- Zr2ON2 (space group Cm): DFT (r2SCAN) formation energy from the elements -2.33 eV per atom
- NiNa4SeO6 (space group C2): r2SCAN+U formation energy from the elements -1.49 eV per atom
- sodium lanthanum cerium sulfide (Na4LaCe3S8) (space group R-3m): DFT (r2SCAN) formation energy from the elements -2.10 eV per atom
- La4Mg3Ni intermetallic (space group P4/mmm): DFT (r2SCAN) formation energy from the elements -0.12 eV per atom
- Mg2SiO4 (space group P-3m1): DFT (r2SCAN) formation energy from the elements -3.01 eV per atom [experimental value: Mg2SiO4 (forsterite, Pnma): formation enthalpy = -2178.5 kJ/mol (298 K)]
- scandium manganese palladium germanide (Sc3Mn2PdGe3) (space group Amm2): DFT (r2SCAN) formation energy from the elements -0.80 eV per atom
- SrSn4 intermetallic (space group Cmcm): DFT (r2SCAN) formation energy from the elements -0.29 eV per atom
- Sr4LaY3Te8 (space group R-3m): r2SCAN+rVV10 formation energy from the elements -1.80 eV per atom
- C26H18N8O6 (space group P-1): r2SCAN+rVV10 formation energy from the elements -0.11 eV per atom
- ScMgCd2 intermetallic (space group Fm-3m): DFT (r2SCAN) formation energy from the elements -0.28 eV per atom
- Bi2ZnMnO6 (space group P4mm): r2SCAN+U formation energy from the elements -1.51 eV per atom
- manganese rhodium phosphide (Mn3RhP2) (space group Pmc2_1): DFT (r2SCAN) formation energy from the elements -0.65 eV per atom
- thallium manganese indium bromide (TlMnInBr4) (space group P2_1/m): r2SCAN+U+rVV10 formation energy from the elements -0.98 eV per atom
- Y6NiSe5 (space group C2/m): DFT (r2SCAN) formation energy from the elements -1.80 eV per atom
- IrPdPt intermetallic (space group C2/m): DFT (r2SCAN) formation energy from the elements 0.07 eV per atom
- calcium lead cobalt fluoride (CaPbCoF6) (space group P-31c): r2SCAN+U formation energy from the elements -3.00 eV per atom
- Cs3Na2Cl5 (space group Immm): r2SCAN+rVV10 formation energy from the elements -2.24 eV per atom
- Ca3Pd2Sn7 (space group Cmmm): DFT (r2SCAN) formation energy from the elements -0.54 eV per atom
- thallium niobium chloride (Tl2Nb3Cl9) (space group C2/m): r2SCAN+rVV10 formation energy from the elements -1.52 eV per atom
- CuAu3ZnGa intermetallic (space group P2_1/m): DFT (r2SCAN) formation energy from the elements -0.13 eV per atom
- magnesium silver zinc antimonide (Mg2Ag7ZnSb2) (space group Cmmm): DFT (r2SCAN) formation energy from the elements -0.06 eV per atom
- PuPt2GeH (space group Cmcm): DFT (r2SCAN) formation energy from the elements -0.74 eV per atom
- Zn3PBr2Cl (space group Pm): r2SCAN+rVV10 formation energy from the elements -0.84 eV per atom
- potassium manganese technetium oxide (KMnTc2O8) (space group P-3m1): DFT (r2SCAN) formation energy from the elements -1.73 eV per atom
- CsLaS2O8 (space group P2_1/c): DFT (r2SCAN) formation energy from the elements -2.30 eV per atom
- cesium silver lutetium bromide (Cs2AgLuBr6) (space group Fm-3m): r2SCAN+rVV10 formation energy from the elements -1.80 eV per atom
- barium calcium molybdenum nitride (BaCa2MoN4) (space group Pbca): DFT (r2SCAN) formation energy from the elements -1.19 eV per atom
- MgPdZnIn (space group Pmmm): DFT (r2SCAN) formation energy from the elements -0.35 eV per atom
- TiTaNbRh intermetallic (space group F-43m): DFT (r2SCAN) formation energy from the elements -0.35 eV per atom
- potassium manganese titanium sulfide (K2MnTiS4) (space group Fddd): r2SCAN+rVV10 formation energy from the elements -1.43 eV per atom
- mercury tin selenide (HgSnSe) (space group Cmcm): r2SCAN+rVV10 formation energy from the elements -0.25 eV per atom
- silver ruthenium bromide (Ag3RuBr7) (space group Cm): r2SCAN+rVV10 formation energy from the elements -0.34 eV per atom